Calculated properties

We ran PBE+D2 on a sheet of SnGePCl (Pmn2₁) (number of layers: 1) and found that its conduction band minimum below the vacuum level is 4.46 eV.